First-principles data

1. Si(111), with one OH on each top Si atom, ordered monolayer of the aminosilane C8H21NSi (O-H* + R-SiMe2(NMe2) → O-SiMe2R* + HNMe2, R = butyl), 2.61 × 10¹⁴ molecules/cm², 1 per cell: BEEF-vdW on rev-vdW-DF2 geometries (remark: this kind of calculation missed its lab check; such changes were mostly too negative) work function shift relative to the uncoated surface, from the vacuum potential step in the absence of band bending -0.20 eV
2. YAl3N4 (Cm), Ag on Y's site, an ordered alloy: r2SCAN with HSE06 band edges (remark: such peaks were too low in GaN) emission maximum assuming radiative electron capture by a center of charge 0 1.60 eV
3. hydroxylated (-111) surface of monoclinic HfO2 with 2.3 terminal and 2.3 bridging OH groups per nm², Br atom (in Br3Si; bonded to Si, and to Hf of the surface; one of 2 alike) of reacted SiBr4 (split into Br3Si (on Hf and O) and Br (on Hf)), at a coverage of 0.76/nm²: r2SCAN on r2SCAN+rVV10 geometries (remark: other products may be lower) Bader effective charge of bromine in the ground state -0.62 e, Bader charge on core-ionised Br, counting the hole's positive charge 0.05 e, Bader electron gain ΔN of the adsorbate in response to core ionization (overestimates the transferred charge) 0.18, spread of the Br 3d5/2 initial-state shifts across like atoms (highest minus lowest) 0.24 eV
4. perovskite KTaO3 with 4 K replaced by Na in a supercell of 8 formula units, a single unstressed quasirandom supercell of Pmm2 symmetry, pseudocubic cell edges a ≤ b ≤ c: PBEsol on r2SCAN+rVV10 geometries (remark: not checked against measurements; functionals give different space groups) a-axis Born effective charge averaged over the Ta atoms 8.65 e, mean Born effective charge Z*bb of Ta 8.60 e, average Born effective charge of Ta along the c axis 8.66 e, a-axis Born effective charge averaged over the O atoms -3.26 e, mean Born effective charge Z*bb of O -3.25 e, average Born effective charge of O along the c axis -3.27 e